| crystal | system | method | remark | energy relative to bulk rutile (P42/mnm) [meV per cation] |
|---|---|---|---|---|
| free-standing rutile (P42/mnm) TiO2(101) slab with 10 cation layers | bare surfaces | LDA on r²SCAN+rVV10 geometries | not checked against measurements; these methods wrongly put other TiO2 phases below rutile | 214.3 |